Computed values

[GaF<sub>3</sub>(H<sub>2</sub>O)<sub>3</sub>] species in an aqueous medium, octahedral structure, 2S + 1 = 1
functional: ωB97M-V/SMD//B3LYP-D4 with 12 explicit outer waters
Σq_IAO(outer H2O): 0.21 e

aqueous [Zn(HCO3)(OH)(H2O)4], octahedral, singlet, ligand bound by 1 O, protonated at O; ligand, in any protonation state: carbonate
functional: ωB97M-V/SMD//B3LYP-D4 with 12 explicit outer waters
Σq_IAO(outer H2O): 0.10 e

[Ag(NH<sub>2</sub>OH)(OH)] species in an aqueous medium, linear, singlet, ligand bound by 1 amine N, protonated at O on N; ligand, in any protonation state: hydroxylamine
functional: ωB97M-V/SMD//B3LYP-D4 with 12 explicit outer waters
Σq_IAO(outer H2O): -0.12 e

[Cu(C<sub>2</sub>H<sub>7</sub>NO)(OH)(H<sub>2</sub>O)<sub>2</sub>]⁺ in aqueous solution, square pyramidal, doublet, ligand bound by 1 alcohol OH and 1 amine N, protonated at coordinated alcohol O; ligand, in any protonation state: ethanolamine
functional: ωB97M-V/SMD//B3LYP-D4 with 12 explicit outer waters
Σq_IAO(outer H2O): 0.10 e